{"formula": "CoFe", "sg": "Cmmm, #65", "case": "(100) surface plane, 9.7 Å film", "xc": "GGA-PBEsol", "mean nearest-neighbour (NN) spacing [Å]": 2.377, "film thickness (nucleus to nucleus) [Å]": 8.329, "closest atom–atom distance [Å]": 2.341}
{"formula": "Ta3N5", "sg": "Cmcm", "case": "(001) surface, 10.2 Å film", "xc": "GGA-PBEsol", "mean nearest-neighbour (NN) spacing [Å]": 1.949, "film thickness (nucleus to nucleus) [Å]": 9.016, "closest atom–atom distance [Å]": 1.841}
{"formula": "α-GeTe", "sg": "R3m", "case": "(11-20) surface, 6.2 Å film", "xc": "GGA-PBEsol", "mean nearest-neighbour (NN) spacing [Å]": 2.672, "film thickness (nucleus to nucleus) [Å]": 4.043, "closest atom–atom distance [Å]": 2.567}
{"formula": "Al3PAs2", "sg": "P3m1, #156", "case": "(11-20) surface plane, 6.0 Å film", "xc": "GGA-PBE", "mean nearest-neighbour (NN) spacing [Å]": 2.409, "film thickness (nucleus to nucleus) [Å]": 4.524, "closest atom–atom distance [Å]": 2.336}
{"formula": "Li3Al2", "case": "(10-11) slab, about 11 Å thick ({411} on the underlying cubic axes), with Zn for the outermost Li", "xc": "GGA-PBEsol", "mean nearest-neighbour (NN) spacing [Å]": 2.684, "thickness d from the bottommost to the topmost atom [Å]": 10.75, "distance from a substituted site to the nearest host atom in the film [Å]": 2.587}
{"formula": "Au4O3S3", "sg": "C2", "case": "(100) surface, 17.1 Å film", "xc": "LDA", "mean nearest-neighbour (NN) spacing [Å]": 2.089, "film thickness (nucleus to nucleus) [Å]": 17.02, "closest atom–atom distance [Å]": 1.921}
{"formula": "HfZr2N3", "sg": "I4/mmm, #139", "case": "(001) surface plane, 6.9 Å film", "xc": "GGA-PBE", "mean nearest-neighbour (NN) spacing [Å]": 2.226, "film thickness (nucleus to nucleus) [Å]": 4.706, "closest atom–atom distance [Å]": 2.159}
{"formula": "gamma-triphosphorus pentanitride", "case": "(100) surface plane, 5.2 Å film", "xc": "r²SCAN", "mean nearest-neighbour (NN) spacing [Å]": 1.537, "film thickness (nucleus to nucleus) [Å]": 5.838, "closest atom–atom distance [Å]": 1.339}
{"formula": "lead(II) bromide", "sg": "P42/mnm, #136", "case": "(100) surface plane, 17.6 Å film", "xc": "GGA-PBEsol", "mean nearest-neighbour (NN) spacing [Å]": 2.928, "film thickness (nucleus to nucleus) [Å]": 15.91, "closest atom–atom distance [Å]": 2.866}
{"formula": "BaNi2P2", "sg": "I4/mmm, #139", "case": "(101) surface plane, 7.5 Å film", "xc": "GGA-PBE", "mean nearest-neighbour (NN) spacing [Å]": 2.423, "film thickness (nucleus to nucleus) [Å]": 6.302, "closest atom–atom distance [Å]": 2.179}
{"formula": "MgSc2Al", "case": "(110) slab, about 7 Å thick, with Zn for the outermost Mg", "xc": "GGA-PBEsol", "mean nearest-neighbour (NN) spacing [Å]": 2.889, "thickness d from the bottommost to the topmost atom [Å]": 4.794, "distance from a substituted site to the nearest host atom in the film [Å]": 2.812}
{"formula": "low quartz (silica)", "case": "(0001) surface plane, 9.1 Å film", "xc": "GGA-PBEsol", "mean nearest-neighbour (NN) spacing [Å]": 1.595, "film thickness (nucleus to nucleus) [Å]": 8.160, "closest atom–atom distance [Å]": 1.525}
{"formula": "hcp copper", "case": "(0001) surface plane, 10.6 Å film", "xc": "GGA-PBE", "mean nearest-neighbour (NN) spacing [Å]": 2.563, "film thickness (nucleus to nucleus) [Å]": 8.412, "closest atom–atom distance [Å]": 2.563}
{"formula": "GST124", "sg": "R-3m, #166", "case": "(10-11) surface plane, 3.7 Å film", "xc": "GGA-PBEsol", "mean nearest-neighbour (NN) spacing [Å]": 2.880, "film thickness (nucleus to nucleus) [Å]": 3.897, "closest atom–atom distance [Å]": 2.839}
{"formula": "HgTiN2", "sg": "P3m1, #156", "case": "(11-20) surface plane, 3.4 Å film", "xc": "GGA-PBE", "mean nearest-neighbour (NN) spacing [Å]": 1.874, "film thickness (nucleus to nucleus) [Å]": 1.739, "closest atom–atom distance [Å]": 1.759}
{"formula": "rock-salt hafnium nitride", "case": "(110) surface plane, 8.0 Å film", "xc": "GGA-PBE", "mean nearest-neighbour (NN) spacing [Å]": 2.187, "film thickness (nucleus to nucleus) [Å]": 6.304, "closest atom–atom distance [Å]": 2.135}
{"formula": "SrPd2Ge2", "sg": "I4/mmm, #139", "case": "(100) surface plane, 8.7 Å film", "xc": "GGA-PBEsol", "mean nearest-neighbour (NN) spacing [Å]": 2.607, "film thickness (nucleus to nucleus) [Å]": 6.806, "closest atom–atom distance [Å]": 2.452}
{"formula": "IrPtO4", "sg": "Cmmm, #65", "case": "(100) surface plane, 6.4 Å film", "xc": "GGA-PBE", "mean nearest-neighbour (NN) spacing [Å]": 1.992, "film thickness (nucleus to nucleus) [Å]": 6.778, "closest atom–atom distance [Å]": 1.980}
{"formula": "iron", "sg": "Fm-3m, #225", "case": "(111) surface plane, 11.8 Å film", "xc": "GGA-PBEsol", "remark": "doubtful", "mean nearest-neighbour (NN) spacing [Å]": 2.362, "film thickness (nucleus to nucleus) [Å]": 9.695, "closest atom–atom distance [Å]": 2.340}
{"formula": "SrSnO2", "sg": "P21/m, #11", "case": "(010) surface plane, 6.6 Å film", "xc": "GGA-PBEsol", "mean nearest-neighbour (NN) spacing [Å]": 2.134, "film thickness (nucleus to nucleus) [Å]": 4.343, "closest atom–atom distance [Å]": 2.014}
{"formula": "In3GaSb4", "sg": "Cm, #8", "case": "(010) surface plane, 9.2 Å film", "xc": "GGA-PBE", "mean nearest-neighbour (NN) spacing [Å]": 2.778, "film thickness (nucleus to nucleus) [Å]": 7.776, "closest atom–atom distance [Å]": 2.679}
{"formula": "iridium", "case": "(001) surface plane, 13.4 Å film", "xc": "GGA-PBEsol", "mean nearest-neighbour (NN) spacing [Å]": 2.670, "film thickness (nucleus to nucleus) [Å]": 11.34, "closest atom–atom distance [Å]": 2.642}
{"formula": "Ta2WMo3", "sg": "Amm2, #38", "case": "(010) surface plane, 6.9 Å film", "xc": "GGA-PBE", "mean nearest-neighbour (NN) spacing [Å]": 2.731, "film thickness (nucleus to nucleus) [Å]": 4.695, "closest atom–atom distance [Å]": 2.700}
{"formula": "diiron silicide", "sg": "I4/mmm, #139", "case": "(001) surface plane, 13.2 Å film", "xc": "GGA-PBEsol", "mean nearest-neighbour (NN) spacing [Å]": 2.364, "film thickness (nucleus to nucleus) [Å]": 11.73, "closest atom–atom distance [Å]": 2.349}
{"formula": "magnesium oxide", "sg": "F-43m, #216", "case": "(110) surface plane, 8.0 Å film", "xc": "LDA", "mean nearest-neighbour (NN) spacing [Å]": 1.909, "film thickness (nucleus to nucleus) [Å]": 6.306, "closest atom–atom distance [Å]": 1.859}
{"formula": "MoSTe", "sg": "R3m, #160", "case": "free-standing 2D crystal, 4 layers", "xc": "r2SCAN+D3(BJ)", "mean nearest-neighbour (NN) spacing [Å]": 2.519, "thickness d from the bottommost to the topmost atom [Å]": 23.18, "average interlayer spacing [Å]": 6.610}
{"formula": "titanium", "case": "(0001) slab, about 14 Å thick, with Co for the outermost Ti", "xc": "GGA-PBE", "mean nearest-neighbour (NN) spacing [Å]": 2.554, "thickness d from the bottommost to the topmost atom [Å]": 10.46, "distance from a substituted site to the nearest host atom in the film [Å]": 2.395}
{"formula": "Na2LiN3O6", "sg": "Imm2", "case": "(010) surface, 5.1 Å film", "xc": "GGA-PBEsol", "mean nearest-neighbour (NN) spacing [Å]": 1.527, "film thickness (nucleus to nucleus) [Å]": 3.276, "closest atom–atom distance [Å]": 1.260}
{"formula": "iron(II) selenide", "sg": "P63/mmc, #194", "case": "(11-20) surface plane, 7.4 Å film", "xc": "GGA-PBEsol", "mean nearest-neighbour (NN) spacing [Å]": 2.343, "film thickness (nucleus to nucleus) [Å]": 7.322, "closest atom–atom distance [Å]": 2.343}
{"formula": "lithium cuprate", "sg": "Immm, #71", "case": "(010) surface plane, 3.6 Å film", "xc": "LDA", "mean nearest-neighbour (NN) spacing [Å]": 1.843, "film thickness (nucleus to nucleus) [Å]": 1.810, "closest atom–atom distance [Å]": 1.823}
{"formula": "CuAl2S4", "sg": "R3m", "case": "sheet, 1 layer", "xc": "PBE+D3(BJ)", "mean nearest-neighbour (NN) spacing [Å]": 2.250, "thickness d from the bottommost to the topmost atom [Å]": 9.127, "cell parameter a [Å]": 3.537}
{"formula": "Hf3ZrS5Se3", "sg": "Pm, #6", "case": "free-standing 2D crystal, 1 layer", "xc": "r2SCAN+D3(BJ)", "mean nearest-neighbour (NN) spacing [Å]": 2.570, "thickness d from the bottommost to the topmost atom [Å]": 3.248, "cell parameter a [Å]": 3.687, "lattice parameter b [Å]": 12.75}